| Compound | Space group | System | Method | Remark | Result |
|---|---|---|---|---|---|
| ordered Ga₀.₅Al₀.₅As₀.₂₅Sb₀.₇₅ | R3m | -1.5% uniaxial strain parallel to [0001] | r²SCAN | - | unit-cell parameter a 4.279 angstrom; lattice parameter c 41.24 angstrom; crystallographic density Dx 4.828 g cm⁻³; mean NN distance 2.576 angstrom; shortest center-to-vertex distance in the Al coordination polyhedron 2.562 angstrom; longest center-to-vertex distance in the Al coordination polyhedron 2.652 angstrom |
| Sn3GeSi2N8 | Pm | - | LDA | doubtful: it includes the strain energy of another functional's geometry | ΔHf -0.48 eV/atom |